First-principles data

Q: What does DFT (r2SCAN) give for the (01-15) surface of Hf2ZrB4N [R-3m]?
A: The surface energy σ is 2.75 J/m².

Task: estimate the r²SCAN+rVV10 result for a (001)-oriented surface of Ag2GeTe3 [#9] (remark: may be polar).
Answer: surface energy σ 0.41 J/m²

Task: estimate the r²SCAN+rVV10 result for a (110)-oriented surface of cubic magnesium stannide.
Answer: surface energy σ 0.77 J/m²

Q: What does DFT (r2SCAN) give for a (110)-oriented surface of AgGeSbO5 [#33] (remark: perhaps lowered by a distortion)?
A: The surface energy σ is 1.18 J/m².

Q: What does DFT (r2SCAN) give for a (112)-oriented surface of DyPtAl [#62]?
A: The surface energy σ is 1.49 J/m².

Task: estimate the r²SCAN+rVV10 result for a (01-12)-oriented surface of sodium tin trichloride [#161] (another cut).
Answer: surface energy σ 0.25 J/m²

Q: What does DFT (r2SCAN) give for the (011) surface of Sc2TiO5 [Cmcm]?
A: The surface energy σ is 1.05 J/m².

Task: estimate the r²SCAN+rVV10 result for a (001)-oriented surface of potassium molybdate(VI) [#12] (another cut).
Answer: surface energy σ 0.46 J/m²

Task: estimate the DFT (r2SCAN) result for a (11-20)-oriented surface of Na2YScSeS3 [#160].
Answer: surface energy σ 0.83 J/m²

Task: estimate the DFT (r2SCAN) result for a (11-20)-oriented surface of MgTiAs2O6 [#156] (remark: may be polar).
Answer: surface energy σ 1.33 J/m²

Task: estimate the DFT (r2SCAN) result for a (110)-oriented surface of CoAsTe [#198] (no spin).
Answer: surface energy σ 1.15 J/m²

Task: estimate the r²SCAN+rVV10 result for a (10-14)-oriented surface of Sr2CuO2Cl [#166].
Answer: surface energy σ 0.67 J/m²